First-principles data

[r2SCAN+rVV10] 3-hexyne adsorbed on β-Si3N4(0001) with 6.0 F and 6.0 NH per nm², coverage 0.67 per nm², intact: d_min(H_ads···H_surf), nonbonded = 2.06 Å
[r2SCAN on r2SCAN+rVV10 geometries] slab model of the tetragonal HfO2 (101) surface (P42/nmc, free-standing, 8 cation layers), 4 oxygen per 45 Å² of each face exchanged for 2 fluorine apiece, indices for lattice parameters 3.6, 3.6 and 5.2 Å (remark: not checked against measurements; it may have no barrier to the lower form; only metastable): E_surf (mean of both faces, relative to the crystal and free HF and H2O at 0 K) = -1.1 J/m2, formation energy relative to bulk monoclinic P21/c and gas-phase HF and H2O at 0 K = -42.3 meV per cation, E(products) − E(reactants) per O replaced by 2 F when the clean slab reacts with HF and liberates H2O = -1.678 eV, vacuum-level difference ΔE_vac between the two sides (absolute value) = 0.16 eV
[PBEsol + Landauer transport] interstitial C solute at the asymmetric Σ75 CSL boundary (3 -4 0)/(2 -11 10) (misorientation angle 52.2°) in CsCl-structure NiAl, stability rank 56 (of 108 sites, from the most stable down) by ML interatomic potential, 0.81 solute atoms per nm² of area (remark: the same calculation in r2SCAN missed its lab check on pure metals' clean boundaries; may not be converged): segregation-induced change in GB specific resistance = 0.133 fΩ m², AR = 0.822 fΩ m², average probability that an electron coming from the (3 -4 0) grain is reflected = 45.7 %, average probability that an electron coming from the (2 -11 10) grain is reflected = 46.1 %, Landauer G/A = 0.5589 ×10¹⁵ S/m²
[r2SCAN+rVV10] silicon-doped HfO2, antipolar orthorhombic phase (Pbca), dopant concentration 6.25% of cation sites, epitaxial constraint: polar phase (111), biaxial strain -1%, orientation of lowest energy for this phase, 1 SQS, Hf30Si2O64: V/N_cation = 32.27 Å^3, σin-plane, mean (+ tensile, − compressive) = -2.2 GPa
[r2SCAN + T-matrix and Boltzmann transport] wurtzite InN in P63mc, Ga on In's site, neutral, 1e20 defects/cm³ (remark: this method missed its lab check): ⟨τph-def⁻¹⟩ at 0.5 THz (IFC perturbation only) = 0.0040 ns⁻¹, ⟨τph-def⁻¹⟩ at 1 THz (IFC perturbation only) = 0.067 ns⁻¹, ⟨τph-def⁻¹⟩ at 1.5 THz (IFC perturbation only) = 0.38 ns⁻¹, ⟨τph-def⁻¹⟩ at 2 THz (IFC perturbation only) = 1.4 ns⁻¹, ⟨τph-def⁻¹⟩ at 3 THz (IFC perturbation only) = 18 ns⁻¹, ⟨τph-def⁻¹⟩ at 4 THz (IFC perturbation only) = 17 ns⁻¹
[r2SCAN+rVV10] Al(111) + 29.0 O/nm² (adsorbed on the bare surface), reaction H2O(g) → O(surface) + H2(g), A = 0.83 nm² per surface cell (remark: this method missed its lab check; a rebuilt layer, which a real surface needn't reach): avg. reaction energy, zero to current coverage = -2.76 eV
[r2SCAN+rVV10] thiophene adsorbed on TiN(111), with a full layer of NH in the places of the next N, molecular adsorbate, areal density 1.08 nm⁻² (remark: not checked against measurements; an idealized termination): E_ads (negative for stable adsorption) = -0.42 eV
[r²SCAN] diamond cubic Si in Fd-3m, Be on Si's site, in its lowest form at each charge (remark: the spin is unsure): V_rel (q = 0) = -6.1 Å^3, rate of change of formation energy with (001) in-plane biaxial tensile strain at charge 0 = 47 meV/%, rate of change of the formation energy with uniaxial-stress tensile strain along [110], q = 0, lowest value over orientations = -5 meV/%, rate of change of the formation energy with uniaxial-stress tensile strain along [110], q = 0, highest value over orientations = 49 meV/%
[rev-vdW-DF2 with HSE06 band edges] 3R-MoS2 in R3m, Ge on Mo's site, with the pure elements as reservoirs (remark: not checked against measurements): defect formation energy E^f for a mid-gap Fermi level = 4.80 eV, preferred defect charge q with the electron chemical potential at mid-gap = -1 e
[scalar-relativistic CCSD(T)] free pair of neutral aluminum and zirconium atoms, energies in the center-of-mass system, collision at zero impact parameter, lowest state found (remark: not checked against measurements; less sure, as one determinant describes the pair poorly): turning-point distance for a collision energy of 1 eV = 1.984 Å, turning-point distance for a collision energy of 3 eV = 1.828 Å, turning-point distance for a collision energy of 10 eV = 1.574 Å
[r²SCAN] zinc-blende ZnS in F-43m, F interstitial, at the global minimum of its migration energy profile (remark: not checked against measurements): V_rel (q = -1, EF = VBM) = 7.0 Å^3, V_rel (q = -1, EF = CBM) = -2.4 Å^3
[HSE06] a vacancy of W in free-standing monolayer WS2 (2H) under 2% biaxial tension (remark: such values missed their lab check): charge-state transition level (+1/0) referenced to the VBM = -0.24 eV, charge-state transition level (+1/0) under the CBM = 2.12 eV, vacuum-aligned ε(+1/0) = -6.27 eV, charge-state transition level (0/-1) referenced to the VBM = 1.06 eV, charge-state transition level (0/-1) under the CBM = 0.82 eV, vacuum-aligned ε(0/-1) = -4.97 eV